Simulation summary

| crystal | space group | case | theory | remark | smallest Si-C bond distance at the Si core [Å] | longest Si–C bond length in the Si dislocation core [Å] | d(Si-Si) at the Si core [Å] |
|---|---|---|---|---|---|---|---|
| SiC | F-43m | Shockley partial of 90° character, Burgers vector 1/6⟨112⟩, line along ⟨110⟩, glide plane (111), core structure: glide set, with the single-period reconstruction, dipole array with cores 15 Å apart | r2SCAN | not checked against measurements | 1.84 | 2.02 | 2.40 |